Formula, Symmetry, Method, Calculated least direct gap [eV]
PuPtCa2O6, C2/m, DFT-HSE06, 1.71